DFT results

Q: What does r2SCAN-D4//ωB97X-D3(BJ) give for the gas-phase reaction e + AlOI → AlO + I⁺ + 2e (remark: not checked against measurements)?
A: The thermochemical threshold energy at 0 K is 13.33 eV.